Formula	System	Functional	Remark	Result
amorphous indium gallium oxide (1:1 In:Ga) with one O replaced by F	parent site O, CN = 4: Ga (2.02 Å), In (2.09, 2.17, 2.33 Å)	HISS	a learned potential made the glass; not checked against measurements; one site in one model; the ion has left its site, so it's more like an interstitial near a neutral vacancy	transition level below conduction band (+1/-1) 0.13 eV
the gas-phase dissociation WO2Et2⁻ → W(O)Et2⁻ (rearranged) + O	-	ωB97M-V//ωB97X-D3(BJ)	not checked against measurements	dissociation energy at 0 K 6.55 eV
bare TiN(100) surface	reaction Ru(EtCp)2 → C14H17Ru* + H* (by C-H scission, on the surface's metal atoms; Ru(EtCp)2 = bis(ethylcyclopentadienyl)ruthenium) at a full inhibitor layer of 1,3-dimethylimidazol-2-ylidene (bound by IMe → C5H7N2* + ½ H2; 3.4 per nm²), at a gas pressure of 10 Pa, in a 1.78 nm² simulation cell	transition-state theory on rev-vdW-DF2//r2SCAN+rVV10	not checked against measurements; with estimated vibrations	log10 of the reaction probability per collision (250 °C) -17.4
bare RuAl(110)	surface Ru atom (bonded to 6 Al and 4 Ru, and to Zn of the adsorbate; 0.1 Å above the adsorbate-free surface's top heavy atom; one of 2 alike) beside intact adsorbed ZnMe2, coverage 1.00 per nm²	r2SCAN+rVV10	at best metastable, as a reacted form is lower	shortest bond length Ru-Al 2.57 Å; longest bond length Ru-Al 2.66 Å; shortest bond length Ru-Ru 2.89 Å; longest bond length Ru-Ru 3.17 Å; bond length Ru-Zn (to the adsorbate) 2.50 Å